DFT results

At the r2SCAN level, an O atom (bonded to 1 In, 2 Ga and 1 Zn; to 1 In, 1 Ga and 1 Zn without the defect; 3.44 Å from the defect) at interstitial H (charge -1; as a hydroxyl; nearest metals In at 2.6 Å, Ga at 2.6 Å, Ga at 3.1 Å, In at 3.3 Å and Ga at 3.4 Å) in low-density amorphous InGaZnO₄ (5.53 g/cm³) (remark: such values missed their lab check; a learned potential made the glass; metals trap two of the electrons, and in HSE06 such forms are almost never as stable as charge +1) shows a NQCC C_Q for ¹⁷O of 2.56 MHz and an electric-field-gradient (EFG) asymmetry η of 0.76.
At the LAK on r²SCAN geometries level, an O atom (bonded to 1 Ga and 2 Zn at 1.83 to 2.00 Å) in amorphous Ga-Zn oxide (Ga:Zn = 1:5) (defect-free, quenched sample 2) (remark: such values missed their lab check; a learned potential made the glass) shows a NQCC C_Q for ¹⁷O of 4.61 MHz.